## La7YSe12 [C2]
PBEsol results
remark: doubtful
direction-averaged hole mass mh (harmonic mean): 0.809 m_0